{"compound": "Mo2WGe6 (100) surface", "space_group": "Fmmm", "system": "d_slab = 4.7 Å", "method": "DFT (r2SCAN)", "surface energy [J/m2]": 1.69}
{"compound": "CuIr3Sr2Ge4", "space_group": "C222", "method": "vdW-DF-cx", "density of states within about 0.4 eV of the Fermi level [states/eV per atom]": 0.575}
{"compound": "Cu2FeAlO4", "space_group": "P-3m1", "system": "(10-10) surface, 7.3 Å film", "method": "PET-OMat-S (machine-learned potential)", "surface energy [J/m2]": 0.81}
{"compound": "CsLiI2", "space_group": "Immm", "system": "(001) surface, 8.6 Å film", "method": "DFT (PBEsol)", "calculated band gap [eV]": 3.51}